Computed values

Crystal; System; Functional; Remark; Result
reaction of SiH(OH)₂-SiH₃ with H₂O₂/HCl in water (Si-Si bond oxidation, silicon cluster model); 3 additional explicit water molecules, 1 M preassociated etchant, stepwise oxidation; ωB97M-V/C-PCM//B3LYP-D4; "this method missed its lab check; the change with temperature is unreliable"; decadic logarithm of the Eyring–Polanyi rate per bond in s⁻¹ at 80 °C with the pre-formed etchant complex at 1 mol dm⁻³ -1.9
reaction Si(CH₃)(NH₂)₂-NHSiH₃ + HF + H₃PO₄ (aq, Si-N cleavage, SiCN cluster model); 3 additional explicit water molecules, 1 M preassociated etchant, associative pathway; LC-ωPBE-D3(BJ)/SMD//B3LYP-D4; "this method missed its lab check; the change with temperature is unreliable; probably overstates the barrier, as another protonated group would leave first; another of the molecules may react from a side branch more easily; ωB97M-V's Si-N barriers are far below those from measured etch rates"; "decadic logarithm of the Eyring–Polanyi rate per bond in s⁻¹ at 80 °C with the pre-formed etchant complex at 1 mol dm⁻³ 6.8; decadic logarithm of the Eyring–Polanyi rate per bond in s⁻¹ at 160 °C with the pre-formed etchant complex at 1 mol dm⁻³ 7.9"